Calculated properties

compound  space group  case  expt.  theory  remark  result
PtNiS2  Pmmm  -3% biaxial strain in the (001) plane  -  PBEsol  -  length of lattice vector a 3.153 Å; b-axis length 3.385 Å; unit-cell parameter c 6.056 Å; crystallographic density Dx 8.168 g cm⁻³; average nearest-neighbor distance 2.188 Å; smallest first-neighbour distance of nickel 2.149 Å
ordered Cd₀.₂Zn₀.₈S₀.₂Se₀.₈  Imm2  -  -  r²SCAN+D3(BJ)  -  average volume per atom 23 Å³ per atom
Pt₂Si₃C₃Sn₂  P3m1  -1.2% (11-20) biaxial strain  -  optB86b-vdW  -  computed band-gap energy 0.0 eV
TiO2-II  Pbcn  -1.2% biaxial strain in the (010) plane  -  GFN1-xTB (tight binding)  -  strain energy 2.392 meV/atom; mean biaxial stress (tension positive) -3.534 GPa
W₂RbO₆  Fd-3m  +0.8% (001) biaxial strain  -  LDA  -  average volume per atom 15 Å³ per atom
zinc-blende ZnSe  F-43m  -1% biaxial strain in the (111) plane  unstrained ZnSe (cubic, F-43m): band gap 2.8 eV  PBE0  -  computed minimum direct band gap 2.693 eV
CoIr2Si6  Immm  -  -  optB86b-vdW  doubtful: it includes the strain energy of another functional's geometry  E_f -0.5 eV/atom
Pd₃Si₂  P-6m2  -  -  AM05  -  DOS near EF (about ±0.2 eV) 0.445 states/eV per atom